Simulation summary

Sn8Zn8Cu15KS32 (P-4, no. 81) / r2SCANh / ΔHf -0.61 eV per atom
GeSi4 (P41212, no. 92) / r2SCAN+rVV10 / ΔHf 0.05 eV per atom
CsRhPtGe2 (I-4m2) / r²SCAN / ΔHf -0.54 eV per atom
Ta8Hf2Sc5CuO32 (P2, no. 3) / HSE / ΔHf -3.18 eV per atom
Hf2Pt2AlSb (I-42d) / r²SCAN / ΔHf -1.12 eV per atom
ZnAlIO6 (P-31c) / r²SCAN / ΔHf -1.43 eV per atom
Ga4Zn3CdSb4Te4 (Pm, no. 6) / r2SCAN+rVV10 / ΔHf -0.35 eV per atom
ZnGa2SnN4 (Pmn21) / r²SCAN / ΔHf -0.36 eV per atom
AlCo6Mn5 (Cmmm, no. 65) / r²SCAN / ΔHf -0.20 eV per atom
Al4Pd2Ni13W (P4/m, no. 83) / r²SCAN / ΔHf -0.38 eV per atom
ZnCN2 (P4122, no. 91) / r²SCAN / ΔHf -0.10 eV per atom
HgTe2O5 (Pbcn) / r²SCAN / ΔHf -0.87 eV per atom
Sn7PbSr8K8HCl38F (P1, no. 1) / r2SCAN+rVV10 / ΔHf -2.13 eV per atom
Zn7Cd4Mg4GeSe16 (I-4, no. 82) / r²SCAN / ΔHf -0.90 eV per atom
BiNbO4 (P2/c) / r²SCAN / ΔHf -2.29 eV per atom
CoAg6Al2 (I4/mmm) / r²SCAN / ΔHf -0.14 eV per atom
Bi2Ti5Sn17O48 (C2) / r2SCANh / ΔHf -2.07 eV per atom
InHgAsSe (R3m, no. 160) / r2SCAN+rVV10 / ΔHf -0.32 eV per atom
CeZr2C2N (P4/nmm) / GGA-PBEsol / ΔHf -1.08 eV per atom
Nb15CuBa10K4O50 (P2/m, no. 10) / r²SCAN / ΔHf -3.00 eV per atom
Th2RbP3 (P63/mmc, no. 194) / HSEsol / ΔHf -1.21 eV per atom
YTe3 (Cmcm, no. 63) / vdW-DF-cx / ΔHf -0.98 eV per atom
GaIn12Ag5Zr30 (I422, no. 97) / r²SCAN / ΔHf -0.28 eV per atom
Cu3Ir2 (P4/nmm, no. 129) / r²SCAN / ΔHf 0.04 eV per atom
SnIn4Pt3 (R-3m, no. 166) / r2SCAN+rVV10 / ΔHf -0.54 eV per atom
Ti2HfMg2CN4 (R3m, no. 160) / r²SCAN / ΔHf -1.44 eV per atom
Mg9Sb2AsN3 (Cmmm) / r2SCAN+rVV10 / ΔHf -0.82 eV per atom
K3TlTaO3F3 (I4mm) / r2SCAN+rVV10 / ΔHf -2.74 eV per atom
SnO (P4/ncc, no. 130) / r2SCAN+rVV10 / ΔHf -1.35 eV per atom [experiment: SnO (romarchite, P4/nmm): formation enthalpy = -285.8 kJ/mol]
Ni3Zn2O8 (C2/m, no. 12) / HSE / ΔHf -0.96 eV per atom
Ga2Ti2N (P-3m1, no. 164) / r²SCAN / ΔHf -0.97 eV per atom
DyKTe2 (R-3m, no. 166) / r2SCAN+rVV10 / ΔHf -1.66 eV per atom